| crystal | symmetry | case | method | result |
|---|---|---|---|---|
| orthorhombic Al5Ru3Ti | Imm2 | at a pressure of 5 GPa | r²SCAN | largest Ti–ligand distance in the first coordination shell 2.949 Å; change in cell volume -3.346 % |
| Ti2Ru7 | Fmmm | - | r²SCAN | largest Ti–ligand distance in the first coordination shell 3.237 Å |
| orthorhombic TiUCsTe5 | Pmma | +0.8% isotropic strain within the (001) plane | PBEsol | largest Ti–ligand distance in the first coordination shell 3.058 Å; out-of-plane strain ε_⊥ for the (001) orientation -0.365 % |
| ZrTi5S8 | Cmmm | +1.5% uniaxial strain along [001] | r²SCAN | largest Ti–ligand distance in the first coordination shell 2.502 Å; average lateral strain -0.414 % |